DFT results

Task: estimate the r2SCAN meta-GGA result for the (010) Ce4NS3Cl3 surface [Cmc2_1] (S-terminated, with 2 Cl beneath).
Answer: calculated gap at face 0.61 eV